Calculated properties

Task: estimate the DFT (LDA) result for tetragonal ordered Hf<sub>0.5</sub>Ti<sub>1.5</sub>Ge (I4mm).
Answer: D(E) averaged from about 0.2 eV below to about 0.2 eV above E<sub>F</sub> 0.862 states/eV per atom

Task: estimate the PET-OMat-S (machine-learned potential) result for monoclinic Ca<sub>2</sub>Zn<sub>3</sub>CdGa<sub>2</sub>Al<sub>2</sub> (C2).
Answer: polycrystalline transverse sound velocity 2.427 km/s and Debye temperature from elastic constants 294.2 K

Task: estimate the rev-vdW-DF2 result for ZrTiAg (I4mm).
Answer: min. optical phonon freq. at Γ (imag. as negative) 122.6 cm^-1

Q: What does LC-ωPBE+SOC give for monoclinic Sr<sub>2</sub>MgTeO<sub>6</sub> (C2/m) (using the Sr<sub>2</sub>PdTeO<sub>6</sub> cell parameters)?
A: The calculated bandgap energy is 9.2 eV.